compound	space group	system	method	result
CrWO4	Cmmm	(111) face, 2 O termination above CrW	r2SCAN+U	on-site magnetic moment μ of the outermost Cr atoms 2.42 Bohr magnetons; on-site magnetic moment μ of the outermost W atoms 0.38 Bohr magnetons
GdVO3	Pnma	(100) surface, ending in 2 O over Gd	r2SCAN+U	on-site magnetic moment μ of the outermost Gd atoms 6.80 Bohr magnetons; on-site magnetic moment μ of the outermost V atoms 1.42 Bohr magnetons
MnPdSb4	P2/m	(101) face, Sb termination above Sb and MnPd	r2SCAN meta-GGA	on-site magnetic moment μ of the outermost Mn atoms 3.48 Bohr magnetons
Y2FeC4	Ibam	(010) face, Y termination above C	r2SCAN meta-GGA	on-site magnetic moment μ of the outermost Fe atoms 0.61 Bohr magnetons